Calculated properties

Calculations on CaC2-type barium acetylide with r2SCAN+rVV10 yield a volume of 22.8 Å^3/atom.
Calculations on the Mn-Rh-Pt compound MnRhPt (#25) with r²SCAN yield a volume of 14.3 Å^3/atom.
Calculations on TaSiO4 (#150) with r²SCAN yield a volume of 14.0 Å^3/atom.
With r²SCAN, we obtain for zinc oxide (Zn2O) (#36) a volume of 12.9 Å^3/atom.